a mean-field microkinetic model on RPBE//rev-vdW-DF2 (worse than guessing on published processes) run on thermal ALD of Co on Co(0001) from Co(acac)2, then B2H6, doses: 10 Pa for 2 s then 100 Pa for 10 s, with 5 s purges, acac: acetylacetonate (remark: this model missed its lab check; the model has no sink for the precursor's carbon, so any that stays limits growth; saturation is unsure, as dense layers rebuild the surface; no growth of Co, with solid B favoured; that may be false, as this functional puts deposition too far uphill) finished: net growth per cycle of cobalt at a deposition temperature of 100 °C = 0.00 atoms/nm², net growth per cycle of cobalt at a deposition temperature of 200 °C = 0.00 atoms/nm², net growth per cycle of cobalt at a deposition temperature of 300 °C = 0.00 atoms/nm², net growth per cycle of cobalt at a deposition temperature of 400 °C = 0.00 atoms/nm²